DFT results

La migration in bulk fcc Rh was studied in RPBE (remark: the same calculation in r2SCAN missed its lab check), where its Em of the substitutional La–Rh vacancy pair equals 1.86 eV.